When Y at the Zr position in zirconium nickel copper silicide (ZrNiCuSi2) (#119) (1 of 5 replaced) is calculated with SevenNet-l3i5 (machine-learned potential), the substitution energy E_sub is -0.34 eV.
When Zr at the Nb position in niobium carbide (Nb2C) (#164) (1 of 18 replaced) is calculated with LDA (remark: doubtful: it includes the strain energy of another functional's geometry), the substitution energy E_sub is -0.09 eV.